Formula	Case	Theory	Remark	Calculated mean energy of the majority-spin Pb s level in the gap above the valence band edge [eV]	Calculated bottom of the Pb s in-gap level in the majority-spin channel, referenced to the valence band maximum [eV]	Calculated maximum energy of the majority-spin Pb s-derived gap states above the VBM [eV]	Filling of the majority-spin Pb s level in the gap [%]	Pb site projection of the spin-majority Pb s-derived gap state [%]
GaN (P63mc) with Pb on 6.25% of the Ga sites (2.7×10²¹ cm⁻³)	periodic array of neutral dopants, at the undoped r2SCAN lattice, no spin-orbit coupling	TASK on r2SCAN geometries	not checked against measurements; its carriers are neither clearly free nor bound	2.65	2.45	2.88	76	33